Calculated properties

* alpha-Al2O3 in R-3c, Cl on O's site next to Cl on O's site, charge +1, spin 1/2, about C1 symmetry, nucleus: O with 4 Al at 1.84 to 1.97 Å, 2.6 Å from the atom with the most spin: r2SCAN on HSE06 geometries (remark: this charge is never the stable one) eQV_zz/h at the ¹⁷O nucleus 2.01 MHz, atomic spin population (Voronoi partitioning) 0.099 electrons
* amorphous indium zinc oxide with an atomic In:Zn ratio of 5:1, H atom (of a hydroxyl; nearest O at 1.002 and 1.73 Å; its O has In at 2.14 Å (which has 4 O), In at 2.20 Å (5 O), In at 2.58 Å (6 O)) at an O vacancy holding two H (charge +2; as one H on metal and a hydroxyl; the missing O was bonded to 3 In; nearest metals In at 1.9 Å, In at 2.2 Å, In at 2.7 Å, In at 3.1 Å and In at 3.3 Å): LAK on r2SCAN geometries (remark: such values missed their lab check, which had only other elements; a learned potential made the glass) ²H NMR quadrupolar coupling parameter C_Q 0.186 MHz, asymmetry parameter η of the electric field gradient tensor 0.04
* amorphous indium gallium oxide with an atomic In:Ga ratio of 1:5, In atom (bonded to 6 O; 3.70 Å from the defect) at an O vacancy holding one H (charge +1; as H on metal; the missing O was bonded to 1 In and 2 Ga; nearest metals Ga at 1.9 Å, Ga at 2.1 Å, In at 2.2 Å, Ga at 3.6 Å and Ga at 3.6 Å): DFT-r2SCAN (remark: not checked against measurements; a learned potential made the glass; without the cell's charged background, about 0.2 eV higher per unit of positive charge; with the core hole its sign may differ) ΔE_B(In 1s, initial state) with respect to the pristine-film In average -0.39 eV, initial-state ΔBE(In 1s) vs. the same atom without the defect 0.05 eV
* bare β-Si3N4(0001), surface Si atom (bonded to 3 N, and to C of the adsorbate; 0.2 Å below the adsorbate-free surface's top heavy atom; one of 2 alike) beside reacted SiH3(NiPr2) (split into C6H14NSi (on N and Si), H (on Si) and 2 × H (on N)), coverage 0.67 per nm²: PBEsol ΔSCF on r2SCAN+rVV10 geometries (remark: its lab check passed, but had no case like this; the surface is metastable, as it has a lower form; other products may be lower) E_B(Si 2p3/2) (adsorbate-free surface E_vac = 0, calibrated to one experimental line) 106.89 eV, Si 2p3/2 BE shift from the substrate signal 0.16 eV
* gaseous SnMe3(CF3), name: trimethyl(trifluoromethyl)tin: G0W0@ωB97X-D3(BJ)//ωB97X-D3(BJ) (remark: not checked against measurements) electron binding energy of occupied level 2, numbered downward from the highest with degenerate levels taken together 10.8 eV, electron binding energy of occupied level 3, numbered downward from the highest with degenerate levels taken together 14.3 eV, electron binding energy of occupied level 4, numbered downward from the highest with degenerate levels taken together 14.4 eV, electron binding energy of occupied level 5, numbered downward from the highest with degenerate levels taken together 14.4 eV, electron binding energy of occupied level 6, numbered downward from the highest with degenerate levels taken together 14.6 eV, electron binding energy of occupied level 7, numbered downward from the highest with degenerate levels taken together 14.6 eV
* Hf(NEtMe)4 adsorbed on bare In0.5Ga0.5As(110), undissociated, 0.51 molecules/nm²: HSE06-D3//r2SCAN+rVV10 (remark: the same calculation in r2SCAN+rVV10 missed its lab check; the alloy is an ordered stand-in) electronic adsorption energy ΔE_ads, exothermic negative -2.11 eV
* single adatom of Pt at a step of type A (square microfacet) on Ni(111): transition-state theory on RPBE (remark: the same calculation in r2SCAN+rVV10 missed its lab check on barriers) jump rate per path over the step edge to the lower terrace at 25 °C 12 s⁻¹, jump rate per path over the step edge to the lower terrace at 100 °C 2100 s⁻¹, jump rate per path over the step edge to the lower terrace at 250 °C 730000 s⁻¹, jump rate per path over the step edge to the lower terrace at 400 °C 1.9e+07 s⁻¹
* elementary step Ni(CH2CHCH2)2* → Ni(CH2CHCH2)(CH2CHCH)* + H* on NiSi(111) (Ni/Si termination, N(CH3)2 precoverage 2.6 nm⁻²), cell cross-section 1.16 nm^2: RPBE//rev-vdW-DF2 (remark: the layer rearranges into a higher form than its reference, and a lower one may exist; the reactant is unbound in this method, so this means little) forward activation barrier from the adsorbed reactant 0.89 eV
* C2H5 adsorbed on the Mo(110) surface with 2.3 preadsorbed EtCp ligands per nm², cell cross-section 1.75 nm^2: rev-vdW-DF2 adsorbate net charge from Bader charge analysis -0.54 e, work function shift upon adsorption -0.02 eV, highest harmonic vibrational frequency of the adsorbate 3008 cm^-1
* reaction Rh(C2H4)2(Cp)* + O* → Rh(cyclo[CCHCHCHCH])(C2H4)2* + OH* on Rh(100): RPBE//rev-vdW-DF2 (remark: an adsorbate's ring lies on the surface, and has nearly left its metal) activation barrier from reactants adsorbed at infinite separation 1.12 eV
* a-SiO2 surface at a coverage of 4.1 OH/nm², band of the O-H stretch of weakly hydrogen-bonded OH bonded to Si (one mode per cell) at the reacting site after the step O-H* + (O)2Hf(C5H5)(NMe2)* → (O)3Hf(C5H5)* + HNMe2 (earlier: HfCp(NMe2)3 binds at O-H and loses NMe2 as HNMe2, then the grafted group loses NMe2 as HNMe2 to another O-H), supercell cross-section 1.5 nm²: r2SCAN+rVV10 (remark: such values missed their lab check in r2SCAN+rVV10; one small patch, and a learned potential made the glass; the product may have lower forms) harmonic vibrational frequency 3803 cm^-1, harmonic frequency with H replaced by D 2769 cm^-1
* SiH2(NEt2)2 adsorbed on bare InP(110), undissociated, 0.51 molecules/nm²: ωB97M-V//r2SCAN+rVV10 (remark: the same calculation in r2SCAN+rVV10 missed its lab check) electronic adsorption energy ΔE_ads, exothermic negative -1.42 eV
* gaseous Hf(NMe2)3(OAc), name: (acetato)tris(dimethylamido)hafnium: binary-encounter-Bethe (BEB) theory on Hartree-Fock orbitals with an ωB97M-V threshold (remark: not checked against measurements) σ_max (total electron-impact ionization) 33.8 Å², position of the maximum in the electron ionisation cross-section 80 eV
* amorphous Ga-Zn oxide (Ga:Zn = 1:5), Zn atom (bonded to 4 O; to 5 O without the defect; 3.42 Å from the defect) at interstitial H (charge -1; as a hydroxyl; nearest metals Zn at 2.3 Å, Zn at 2.5 Å, Zn at 2.8 Å, Zn at 3.0 Å and Zn at 3.4 Å): DFT-r2SCAN (remark: such values missed their lab check; a learned potential made the glass; metals trap two of the electrons, and in HSE06 such forms are almost never as stable as charge +1; includes a lasting rearrangement of the glass) C_Q(⁶⁷Zn) -20.0 MHz, asymmetry parameter η of the electric field gradient tensor 0.72
* m-hafnia, point defect Ag_Hf, charge -2, spin 1/2, about C1 symmetry, nucleus: Hf with 7 O at 1.97 to 2.25 Å, 3.82 Å from the atom with the most spin: DFT-HSE06 (remark: hardly checked against measurements for such a metal; the isotropic part lacks core polarization) isotropic hyperfine coupling constant of ¹⁷⁷Hf 6.22 MHz, axial part (A∥ − A_iso)/2 of the ¹⁷⁷Hf hyperfine tensor 0.96 MHz
* reactant complex of the gas-phase abstraction Co(tmeda)Cl2 + CH3 → Co(CH3N(CH2)CH2CH2N(CH3)CH3)Cl2 + CH4, triplet; tmeda: tetramethylethylenediamine: ωB97M-V//ωB97X-D3(BJ) (remark: not checked against measurements; spin-contaminated) enthalpy at 298 K with respect to the infinitely separated reactants -42.2 kJ/mol
* 4H-silicon carbide, V_C-S_C pair, 4H polytype, charge +1, spin 1/2, on the hexagonal site of C and the quasi-cubic site of C, about Cs symmetry, nucleus: Si with 3 C at 1.88 to 1.91 Å, with the most spin, mean of 2 alike: PBEsol on HSE06 geometries (remark: the isotropic part lacks core polarization) ²⁹Si isotropic hyperfine coupling constant -191 MHz, anisotropic HF interaction constant b for ²⁹Si (defined by A∥ = a + 2b) -25.7 MHz
* WZ ZnO(0001) between Mo-terminated MoN(0001) plates with no voltage across them, 8 cation planes thick, NiAs-type MoN strained to fit the film, single domain, at the interface that the polarization points toward: r2SCAN+rVV10 (remark: not checked against measurements; an interface reacted; the film reconstructed here) interplanar distance from the film's interfacial cation layer to the nearest electrode plane 2.23 Å, Δz_buckling (first electrode layer) 0.04 Å, QTAIM charge per unit area on the closer half of the electrode 3.80 e/nm², average net Bader charge of the outermost O in the film -1.20 e, largest outward offset of the film's O from its terminal cation layer 0.70 Å
* fully NH-covered TiN(111), with NH on the N sites that continue the bulk lattice, Cl atom (bonded to B; accepting 2 H bonds from N; one of 3 alike) of intact adsorbed BCl3, 1.08 nm⁻² coverage: RPBE ΔSCF on r2SCAN+rVV10 geometries (remark: its lab check passed, but had no case like this; an idealized termination) Cl 2p3/2 core-level binding energy relative to E_F (calibrated against one experimental peak) 199.07 eV
* amorphous gallium zinc oxide with an atomic Ga:Zn ratio of 2:1, Ga atom (bonded to 4 O; 3.99 Å from the defect) at an O vacancy holding one H (charge +1; as H on metal; the missing O was bonded to 2 Ga and 1 Zn; nearest metals Ga at 1.7 Å, Zn at 3.0 Å, Ga at 3.0 Å, Ga at 3.2 Å and Ga at 3.5 Å): DFT-r2SCAN (remark: not checked against measurements; a learned potential made the glass; includes a lasting rearrangement of the glass; without the cell's charged background, about 0.2 eV higher per unit of positive charge; with the core hole its sign may differ) ΔE_B(Ga 1s, initial state) with respect to the pristine-film Ga average 0.11 eV, initial-state ΔBE(Ga 1s) vs. the same atom without the defect 0.17 eV
* Ge on Si's site near the interface of SiO2 on Si0.75Ge0.25(001) strained to Si, z = 3.0 Å into a-SiO2 (z = 0 at interface 1), bonding neighbors: 4 O: HISS (remark: one site in one model; shallow levels aren't counted) stable charge from the valence band maximum to the conduction band minimum of Si0.75Ge0.25 0.00 e
* gaseous HfF(NH3), name: amminefluorohafnium: binary-encounter-Bethe (BEB) theory on Hartree-Fock orbitals with an ωB97M-V threshold (remark: not checked against measurements; its ionization threshold is unsure) total ionization cross section at an incident electron energy of 8 eV 1.72 Å², total ionization cross section at an incident electron energy of 10 eV 3.28 Å², total ionization cross section at an incident electron energy of 12 eV 4.46 Å², total ionization cross section at an incident electron energy of 15 eV 5.68 Å²
* RhSi in P213, cleavage on the (100) plane, B20 structure, cut between atomic planes 1.43 Å apart, with Rh and Si outermost on both sides: PBEsol on rescaled r2SCAN geometries (remark: not checked against measurements) relaxed work of separation W_sep in the 1×1 surface cell (both surfaces combined) 3.42 J/m², unrelaxed work of separation (both surfaces combined) 3.71 J/m², critical stress σ_c for rigid cleavage, estimated at the r²SCAN peak-stress opening 26.8 GPa
* amorphous In-Ga-Zn oxide (In:Ga:Zn = 3:2:1), nearest metal to an H on metal at an O vacancy holding one H (charge -1; with two electrons trapped on metals): LAK ΔSCF on r2SCAN geometries (remark: not checked against measurements; a learned potential made the glass; without the cell's charged background, about 0.2 eV higher per unit of positive charge; most sites may ionize in a larger cell; some sites include a lasting rearrangement of the glass; most sites are probably less stable than at charge +1) average Ga 2p binding energy shift for 15 sites occupied by Ga, with respect to the Ga average in the defect-free film -0.06 eV, minimum Ga 2p core-level binding-energy shift over 15 Ga sites (relative to the Ga mean in the defect-free film) -0.46 eV, Ga 2p core-level binding energy shift relative to the Ga average in the defect-free film (maximum over 15 sites where the atom is Ga) 0.61 eV, site-averaged gallium 2p core-electron binding energy shift (ΔCEBE) for the 7 sites bonded to 3 oxygen and 1 hydrogen atoms, relative to the gallium mean in the defect-free film 0.02 eV, site-averaged gallium 2p core-electron binding energy shift (ΔCEBE) for the 8 sites bonded to 4 oxygen and 1 hydrogen atoms, relative to the gallium mean in the defect-free film -0.13 eV, average In 3d binding energy shift for 12 sites occupied by In, with respect to the In average in the defect-free film -0.14 eV
* transition state of the ligand-exchange reaction IrCl(CO)3 + SiH3N(CH3)2 → Ir(N(CH3)2)(CO)3 + SiH3Cl in the gas phase, singlet-state reaction: ωB97X-D3(BJ) forming Si–Cl bond length 2.07 Å, Si–Cl Mayer bond order (forming bond) 1.05
* conversion of one W(CH3)6(g) with 3 HCHO(g) to W(s), releasing 3 CO(g) and 6 CH4(g): rev-vdW-DF2 (remark: this method missed its lab check, putting depositions too far uphill) reaction energy without zero-point or thermal corrections -5.99 eV, reaction free energy at 200 °C with each gas at 1 bar -9.14 eV, reaction free energy at 300 °C with each gas at 1 bar -9.77 eV, reaction free energy at 400 °C with each gas at 1 bar -10.38 eV
* subsurface interstitial N under the Si-terminated hexagonal MoSi2(10-11) surface, the most weakly bound atom of an adsorbed layer of 9.8 N atoms/nm² (7 per cell), with the others left on the surface, most stable site 2.15 to 4.3 Å deep: RPBE on rescaled rev-vdW-DF2 geometries (remark: the same calculation in rev-vdW-DF2 missed its lab check on pure metals; the layer reconstructs the surface, and other reconstructions may be lower; a whole plane shifted sideways, so it may depend on the slab's size) energy referenced to nitrogen adsorbed on the surface 2.36 eV
* S-for-anion substituted Pca21 HfO2, 6.25% of the anion sites, mechanically free, Hf32O60S4 cell, homogeneous polarization reversal along the pathway through the tetragonal polymorph: r2SCAN+rVV10 (remark: this method missed its lab check; the tetragonal structure is distorted; real films switch at far lower fields) intrinsic coercive field from the maximum slope of the switching path, forward 22.6 MV/cm, theoretical intrinsic coercivity from the steepest slope of the polarization-reversal path, backward 22.6 MV/cm
* gaseous W(CO)3, name: tricarbonyltungsten: binary-encounter-Bethe (BEB) theory on G0W0 levels//ωB97X-D3(BJ) (remark: not checked against measurements) total ionization cross section at an incident electron energy of 8 eV 0.0232 Å², total ionization cross section at an incident electron energy of 10 eV 1.07 Å², total ionization cross section at an incident electron energy of 12 eV 2.11 Å², total ionization cross section at an incident electron energy of 15 eV 3.52 Å², total ionization cross section at an incident electron energy of 20 eV 6.87 Å², total ionization cross section at an incident electron energy of 30 eV 11.5 Å²
* AlSb:O (F-43m, [O] = 1.1×10²¹ cm⁻³, 6.25% of the Sb sublattice), periodic charge-neutral dopants, lattice of the undoped crystal from vdW-corrected r2SCAN (rVV10), site point group 3m, no spin-orbit coupling: TASK on r2SCAN geometries (remark: not checked against measurements) undoped-host L-valley offset E_L − E_c 0.373 eV, conduction valley offset ΔE_Γ from the band edge (undoped host) 0.956 eV
* hafnium silicate in No. 141, F_O-Al_Si pair, charge -1, spin 1/2, about Cs symmetry, nucleus: Si with 4 O at 1.60 to 1.63 Å, 3.6 Å from the atom with the most spin: r2SCAN on HSE06 geometries (remark: this charge is never the stable one) atomic spin population (Voronoi partitioning) 0.010 electrons
* [V(NH2OH)(H2O)5]3+ cation in aqueous media, octahedral, triplet, ligand bound by 1 O on N, protonated at amine N; ligand, in any protonation state: hydroxylamine: B3LYP-D4/C-PCM with no outer waters max. harmonic vib. freq. 3810 cm^-1